Calculated properties

At the r²SCAN+rVV10 level, the (131) surface of Zr3SiO [Cmcm] shows a surface energy of 2.05 J/m2. At the r2SCAN meta-GGA level, a ScMn₂O₄(110) slab [Imma] shows an ionization energy of 4.21 eV.